| formula | system | functional | remark | lowest zone-centre optical mode frequency (40-atom cell, LO–TO splitting neglected) [cm⁻¹] | maximum zone-center optical frequency ω_max for the 40-atom cell excluding LO-TO splitting [cm⁻¹] |
|---|---|---|---|---|---|
| perovskite SrTiO3 with 4 Ca for Sr and 4 Zr for Ti in 8 formula units | one quasi-random cell, stress-free, space group P1 | DFT (PBEsol) | not checked against measurements | 73 | 793 |